Computed values

Within GGA-PBE, ordered Zr$_{0.5}$Ti$_{0.5}$Si$_{2}$ (space group F222) is found to have a formation energy per atom of -0.53 eV per atom. MgZn$_{5}$O$_{6}$ (space group P3m1) ([1$\bar{1}$00] axis strained uniaxially by +1%) was studied in HSE06@PBE, where its calculated band gap equals 2.79 eV. Within GGA-PBE, ScInAl$_{2}$O$_{6}$ (space group R3) ((10$\bar{1}$0)-plane biaxial strain: +2%) is found to have a calculated direct gap E$_{g}$,dir of 3.528 eV. Within WC, ordered Si$_{0.5}$Ge$_{0.5}$ (space group I$\bar{4}$m2) ([110] axis strained uniaxially by +3%) is found to have a mean atomic volume of 21.7 Å³/atom.